Task: estimate the r2SCAN+rVV10 result for the reaction Hf(CH3COO)3* + CH3COOH(g) → Hf(CH3COO)4* + H* (on O) at a top Hf atom (originally bonded to 5 O) on clean a-HfO$_2$ (1.19 nm² cell) (remark: not checked against measurements; a state may be metastable; crowded by its periodic images; one patch of a glass that a learned potential made).
Answer: reaction energy of the ligand's uptake -1.23 eV